bare Cu(110) surface, tricarbonyl(trimethylenemethane)ruthenium adsorbed on a full inhibitor layer of (dimethylamino)trimethylsilane (bound by SiMe3(NMe2) → SiC5H14N* + ½ H2; 1.9 per nm²), A = 1.08 nm², P = 10 Pa
functional: transition-state theory on rev-vdW-DF2//r2SCAN+rVV10
remark: not checked against measurements; with estimated vibrations
log10(equilibrium coverage) of the molecularly adsorbed species at 250 °C, as a fraction of sites and with reactions neglected: -9.2

bare Ru(0001), reaction HfCp(NMe2)3 → Hf(C5H5)(NMe2)2* + NMe2* (HfCp(NMe2)3 = (cyclopentadienyl)tris(dimethylamido)hafnium) at a full inhibitor layer of (dimethylamino)trimethylsilane (bound by SiMe3(NMe2) → SiC5H14N* + ½ H2; 1.9 per nm²), 1.57 nm² cell
functional: rev-vdW-DF2//r2SCAN+rVV10
remark: not checked against measurements; from a constrained structure, not a true saddle; the inhibitors move aside, over an unknown barrier
activation barrier from the adsorbed state: 2.37 eV

clean, unfunctionalized surface of amorphous HfO₂, reaction [C6H7N]* + HfCl4 → [C6H7N]·HfCl4* at a full inhibitor layer of aniline (bound by aniline → C6H6N* + H*; 1.7 per nm²), 1.19 nm² supercell
functional: ωB97M-V//r2SCAN+rVV10
remark: not checked against measurements; an unconfirmed saddle; one patch of a glass that a learned potential made
E_TS − E(separated reactants): -0.98 eV
activation barrier from the adsorbed state: 1.77 eV

amorphous Si3N4 with 4.3 NH2 and 4.3 NH per nm², reaction N-H* + Ru(tmm)(CO)3 → N-Ru(CO)3(tmm·H)* (Ru(tmm)(CO)3 = tricarbonyl(trimethylenemethane)ruthenium) at a full inhibitor layer of octylphosphonic acid (bound by OctPO3H2 + NH2* → PC8H18O3* + NH3; 4.3 per nm²), less one molecule per cell,, 1.16 nm² cell
functional: optB88-vdW//r2SCAN+rVV10
remark: not checked against measurements; a lower path may exist; energies may be too low, as the slab itself rearranged; from a constrained structure, not a true saddle; its edge-sharing tetrahedra may be unusually reactive; one patch of a glass that a learned potential made; the reference layer relaxed to a lower form; the slab has a lower form
E_TS − E(separated reactants): 5.08 eV
activation barrier from the adsorbed state: 6.02 eV
TS energy on the inhibited surface relative to that on the uninhibited surface, each at its best site: 4.95 eV